V_O+H complex in a-InSiO with In:Si = 14:1, per-site values, averaged by HSE06 (remark: a learned potential made the glass; not checked against measurements; the RPA puts such levels lower in energy; some of its traps are shallow in r2SCAN, and may ionise in a larger cell; leaves out sites that trap nothing; at some sites another trap is over 1 eV lower) => charge-state transition level (+1/-1) under the CBM -1.11 eV, E_CBM − ε(+1/-1), with any energy-lowering hop made in each charge state -1.34 eV
Si₃N₄/GaN stack with interfaces on the polar GaN faces, N atom (bonded to 3 Si at 1.71 to 1.83 Å; 4.8 Å from the defect's centre; 5.3 Å into the amorphous Si3N4 from the interface at the N face (000-1) of GaN) at an N vacancy (charge -1; 5.1 Å into the amorphous Si3N4 from the interface at the Ga face (0001) of GaN) in a stack by r2SCAN ΔSCF on HSE06 geometries (remark: atoms' shifts narrowly missed their lab check; one small model of the interface; includes a wider rearrangement of the stack; atoms move off their sites; a lower structure may be missing; includes this model's interface dipole) => N 1s BE shift (reference: mean line position inside defect-free GaN) -0.30 eV
O vacancy near the interface of HfO2/SiO2 on Si(001) (model 2), 2.0 Å into the amorphous HfO2 from interface 3, the second interface of SiO2 with HfO2, at a site bonded to 3 Hf, Fermi level at the VBM of Si, against O2 molecules by HISS (remark: one site in one model; the defect moves or rebonds away from this site; a lower structure may be missing; not checked against measurements) => formation energy of the defect with charge q = +2 2.84 eV
a-Si₃N₄ (NH₂ areal density = 4.3 nm⁻², NH areal density = 4.3 nm⁻²), etch step (*N)SiF3 + HF(g) + HF(g) → *NH + HF(g) + SiF4(g) (HF breaking the last Si-N back bond, with a second HF as the proton's relay; once the site has reacted with 2 HF), at the silicon atom originally bound to fluorine at 1.57, 1.58 and 1.59 Å and to nitrogen at 1.68 Å, with the 1.68 Å bond being cleaved, 1.16 nm² slab model by r2SCAN+rVV10 (remark: one patch of a glass that a learned potential made; one site of one small amorphous model; the reference surface relaxed to a lower form; the saddle covers only a later part of the step; the surface is metastable, as it has a lower form) => ΔZPE (separated reactants → TS) 0.14 eV
monoclinic ZrO2 (P21/c), Cl on O's site next to Sc on Zr's site, in its lowest form at each charge by r2SCAN (remark: its two charges lie on unlike sites or axes; not checked against measurements) => charge-state transition level (+2/0) referenced to the VBM 0.15 eV, pressure derivative of the (+2/0) level position above the valence-band maximum -7 meV/GPa, pressure coefficient of EC − ε(+2/0) 8 meV/GPa
bare Cu2O(111), C atom (bonded to 3 F and C; one of 2 alike) of intact adsorbed hexafluoroacetylacetone (enol), coverage 0.81 per nm² by r2SCAN+rVV10 (remark: another termination may be more stable; the surface is metastable, as it has a lower form; includes a rearrangement of the slab; at best metastable, as a reacted form is lower) => shortest C–F bond 1.32 Å, longest C–F bond 1.36 Å, r(C-C) 1.55 Å, height z (z = 0 at the top heavy atom of the adsorbate-free surface) 2.5 Å
gas-phase SiHCl₃ activation by RhCl(PF₃) through oxidative addition to yield RhH(SiCl₃)Cl(PF₃) by r2SCAN-D4//ωB97X-D3(BJ) (remark: the same calculation in ωB97M-V missed its lab check on activation energies) => ΔHTS (T = 298 K, triplet, step 2/2, rel. to separated reactants) -16.7 kJ mol⁻¹
m-HfO₂(001) on a-SiO₂, O atom (bonded to 2 Si at 1.62 to 1.65 Å with an angle of 119°; 5.2 Å from the defect's centre; 1.2 Å into the amorphous SiO2 from the interface) at an O vacancy (charge -2; 2.5 Å into the monoclinic HfO2 from the interface) in a stack by r2SCAN ΔSCF on HSE06 geometries (remark: atoms' shifts narrowly missed their lab check; one small model of the interface; includes this model's interface dipole) => O 1s core-level shift (CLS) referenced to the mean binding energy within the m-HfO₂ in the absence of the defect 0.90 eV